Calculated properties

- HfAl12 (Fm-3m): PET-OMAD-S (machine-learned potential) elastic stiffness coefficient c11 24.10 GPa, elastic stiffness coefficient c12 63.80 GPa, elastic stiffness coefficient c44 25.43 GPa
- Na2InScSe4 (I-4): DFT (PBEsol) elastic stiffness coefficient c11 48.61 GPa, elastic stiffness coefficient c12 25.59 GPa, elastic stiffness coefficient c13 23.11 GPa, elastic stiffness coefficient c33 16.91 GPa, elastic stiffness coefficient c44 8.26 GPa
- EuCa6 (R-3): PET-OMat-S (machine-learned potential) elastic stiffness coefficient c11 29.05 GPa, elastic stiffness coefficient c12 10.20 GPa, elastic stiffness coefficient c13 5.13 GPa, elastic stiffness coefficient c33 34.45 GPa, elastic stiffness coefficient c44 4.27 GPa
- ZrMnIrGe (F-43m): MACE-MPA-0+D3(BJ) (machine-learned potential) elastic stiffness coefficient c11 165.6 GPa, elastic stiffness coefficient c12 181.7 GPa, elastic stiffness coefficient c44 68.45 GPa
- Cs2LiGaF6 (Fm-3m): DFT (PBEsol) (remark: doubtful: the cell is unstable against strain in DFT) elastic stiffness coefficient c11 33.40 GPa, elastic stiffness coefficient c12 45.23 GPa, elastic stiffness coefficient c44 32.57 GPa
- Mg3WNi12 (P4/mmm): EAM (force field) (remark: doubtful: it relaxed to a cell whose proportions differ from the given one's by over 8%) elastic stiffness coefficient c11 107.9 GPa, elastic stiffness coefficient c12 110.7 GPa, elastic stiffness coefficient c13 74.14 GPa, elastic stiffness coefficient c33 64.03 GPa, elastic stiffness coefficient c44 41.52 GPa
- LaPd3B (Pm-3m): DFT (r2SCAN) (remark: doubtful: the cell is unstable against strain in DFT) elastic stiffness coefficient c11 185.7 GPa, elastic stiffness coefficient c12 112.3 GPa, elastic stiffness coefficient c44 -31.09 GPa
- SrSc2S4 (I422): hybrid DFT (HSE06) (remark: doubtful: the cell is unstable against strain in DFT) elastic stiffness coefficient c11 48.56 GPa, elastic stiffness coefficient c12 13.03 GPa, elastic stiffness coefficient c13 12.22 GPa, elastic stiffness coefficient c33 126.0 GPa, elastic stiffness coefficient c44 -1.16 GPa
- Pu4LuCo3 (I4/mcm): SevenNet-0 (machine-learned potential) (remark: doubtful: it relaxed to a cell whose proportions differ from the given one's by over 8%) elastic stiffness coefficient c11 168.4 GPa, elastic stiffness coefficient c12 74.70 GPa, elastic stiffness coefficient c13 64.97 GPa, elastic stiffness coefficient c33 138.4 GPa, elastic stiffness coefficient c44 -34.57 GPa
- SnTiO3 (I4/m): SevenNet-0 (machine-learned potential) elastic stiffness coefficient c11 63.54 GPa, elastic stiffness coefficient c12 25.77 GPa, elastic stiffness coefficient c13 45.70 GPa, elastic stiffness coefficient c33 158.9 GPa, elastic stiffness coefficient c44 -143.1 GPa
- LiAg2TlSe2 (P-3m1): DFT (PBEsol) (remark: doubtful: the cell is unstable against strain in DFT) elastic stiffness coefficient c11 74.14 GPa, elastic stiffness coefficient c12 51.57 GPa, elastic stiffness coefficient c13 29.59 GPa, elastic stiffness coefficient c33 46.29 GPa, elastic stiffness coefficient c44 5.85 GPa
- Zn5Cu (P4/mmm): DFT (PBEsol) (remark: doubtful: the cell is unstable against strain in DFT) elastic stiffness coefficient c11 86.53 GPa, elastic stiffness coefficient c12 123.5 GPa, elastic stiffness coefficient c13 86.81 GPa, elastic stiffness coefficient c33 109.2 GPa, elastic stiffness coefficient c44 -16.11 GPa
- BaPbBr (R-3m), on the lattice of BaPbI: rev-vdW-DF2 elastic stiffness coefficient c11 28.92 GPa, elastic stiffness coefficient c12 11.42 GPa, elastic stiffness coefficient c13 -1.73 GPa, elastic stiffness coefficient c33 -7.65 GPa, elastic stiffness coefficient c44 2.50 GPa
- NiPd3InBi (P3m1): PET-OMat-S (machine-learned potential) elastic stiffness coefficient c11 146.1 GPa, elastic stiffness coefficient c12 123.1 GPa, elastic stiffness coefficient c13 81.42 GPa, elastic stiffness coefficient c33 176.2 GPa, elastic stiffness coefficient c44 9.45 GPa
- ScAsS4 (I-4): HISS+SOC (remark: doubtful: the cell is unstable against strain in DFT) elastic stiffness coefficient c11 23.62 GPa, elastic stiffness coefficient c12 9.31 GPa, elastic stiffness coefficient c13 9.85 GPa, elastic stiffness coefficient c33 12.85 GPa, elastic stiffness coefficient c44 8.59 GPa
- CoRu (P-3m1), on the lattice of CoFe: PET-OMat-S (machine-learned potential) elastic stiffness coefficient c11 540.5 GPa, elastic stiffness coefficient c12 281.9 GPa, elastic stiffness coefficient c13 205.5 GPa, elastic stiffness coefficient c33 644.2 GPa, elastic stiffness coefficient c44 30.60 GPa
- Ir2NbGe2 (I4/mmm): PET-OMat-S (machine-learned potential) elastic stiffness coefficient c11 261.0 GPa, elastic stiffness coefficient c12 144.3 GPa, elastic stiffness coefficient c13 136.4 GPa, elastic stiffness coefficient c33 301.4 GPa, elastic stiffness coefficient c44 -6.30 GPa
- NaUN4 (R-3m): DFT (PBEsol) (remark: doubtful: the cell is unstable against strain in DFT) elastic stiffness coefficient c11 -24.51 GPa, elastic stiffness coefficient c12 353.5 GPa, elastic stiffness coefficient c13 16.46 GPa, elastic stiffness coefficient c33 59.70 GPa, elastic stiffness coefficient c44 21.39 GPa
- IrAuF6 (R-3): MACE-MPA-0 (machine-learned potential) elastic stiffness coefficient c11 19.92 GPa, elastic stiffness coefficient c12 16.17 GPa, elastic stiffness coefficient c13 14.16 GPa, elastic stiffness coefficient c33 28.29 GPa, elastic stiffness coefficient c44 -6.97 GPa
- TaCu3Al2 (P63/mmc): SevenNet-0 (machine-learned potential) elastic stiffness coefficient c11 149.6 GPa, elastic stiffness coefficient c12 183.7 GPa, elastic stiffness coefficient c13 107.4 GPa, elastic stiffness coefficient c33 168.1 GPa, elastic stiffness coefficient c44 0.46 GPa
- Zr2PdZn (Fm-3m): PET-MAD-S 1.6 (machine-learned potential) elastic stiffness coefficient c11 94.40 GPa, elastic stiffness coefficient c12 126.6 GPa, elastic stiffness coefficient c44 32.89 GPa
- Cd8Pb (I4/mmm): SevenNet-l3i5 (machine-learned potential) elastic stiffness coefficient c11 30.85 GPa, elastic stiffness coefficient c12 48.07 GPa, elastic stiffness coefficient c13 34.03 GPa, elastic stiffness coefficient c33 43.19 GPa, elastic stiffness coefficient c44 -5.08 GPa
- Co3AgCu2Au2 (R3m): EAM (force field) elastic stiffness coefficient c11 219.9 GPa, elastic stiffness coefficient c12 113.4 GPa, elastic stiffness coefficient c13 84.99 GPa, elastic stiffness coefficient c33 223.2 GPa, elastic stiffness coefficient c44 23.22 GPa
- CaV2In4 (I4/mmm): PET-OMat-S (machine-learned potential) (remark: not the ground state) elastic stiffness coefficient c11 76.32 GPa, elastic stiffness coefficient c12 85.19 GPa, elastic stiffness coefficient c13 41.22 GPa, elastic stiffness coefficient c33 121.3 GPa, elastic stiffness coefficient c44 39.61 GPa